| compound | case | functional | remark | transition-state energy relative to the gas-phase molecule and pristine glass [eV] | E_TS − E(lowest state of the molecule beside the bond) [eV] |
|---|---|---|---|---|---|
| amorphous GeSe2 network | reaction Ge-Se + NH3 → Ge-NH2 + H-Se of one molecule with one Ge-Se bond, averaged over 3 representative bonds | PBE0-D3(BJ) on r2SCAN+rVV10 geometries | barely checked against measurements; a learned potential made the glass; probably about 0.2 eV too low, to judge by coupled cluster on molecules; a higher saddle may lie on the way; at some sites a higher saddle may lie on the way | 1.22 | 1.30 |